DFT results

| crystal | symmetry | case | theory | result |
|---|---|---|---|---|
| Hf3Zr2C2N3 | Cm | Cl substituting for C (next to 3 Hf and 3 Zr), 1 in 6 | PET-OMAD-S (machine-learned potential) | substitution energy 1.4 eV |
| Pt-Sn-Bi compound Pt₂SnBi | Pmmn | - | DFT-r2SCAN | electronic DOS in a window of about ±0.2 eV centered on the Fermi energy 0.418 states/eV per atom |
| strontium lanthanum platinum phosphide SrLaPt₂P₂ | P3̄m1 | (112̄0) face, 8.3 Å slab | DFT-HSE06 | WF 3.9 eV |
| zircon lutetium orthovanadate | - | substitutional Cu impurity at the vanadium site, 1 in every 6 substituted | DFT-PBEsol | lattice constant a 6.982 Å; lattice parameter c 6.221 Å; ⟨d⟩ from the doped site to its 4 NNs 1.767 Å; per-atom volume change ΔV/V0 0.041 % |